Simulation summary

1. the gas-phase dissociation GaCl2(OMe) → GaCl(OMe) + Cl: B2GP-PLYP-D3(BJ)//ωB97X-D3(BJ) (remark: not checked against measurements) D_0 4.19 eV
2. gas-phase dissociation BMe3(NCMe) → BMe2(NCMe) + CH3, NCMe: acetonitrile: B2GP-PLYP-D3(BJ)//ωB97X-D3(BJ) (remark: not checked against measurements) D_0 2.64 eV
3. dissociation of GeCl2(OH) into GeCl(OH) and Cl in the gas phase: CCSD(T)//ωB97X-D3(BJ) (remark: not checked against measurements) D_0 1.76 eV
4. gas-phase dissociation GeMeI → GeI + CH3: CCSD(T)//ωB97X-D3(BJ) (remark: not checked against measurements) D_0 2.61 eV
5. the gas-phase dissociation RuH2F → RuHF + H: r²SCAN-D4//ωB97X-D3(BJ) (remark: not checked against measurements; a species has a lower, rearranged form; a ground state's spin is unsure) D_0 2.47 eV
6. dissociation of TeOF3 into TeF3 and O in the gas phase: B2GP-PLYP-D3(BJ)//ωB97X-D3(BJ) (remark: not checked against measurements) D_0 2.82 eV
7. gas-phase dissociation SiH3(OiPr) → SiH3 + OiPr: CCSD(T)//ωB97X-D3(BJ) (remark: not checked against measurements) D_0 4.80 eV
8. gas-phase dissociation AlMe2(iBu) → AlMe(iBu) + CH3: r²SCAN-D4//ωB97X-D3(BJ) (remark: not checked against measurements) D_0 3.24 eV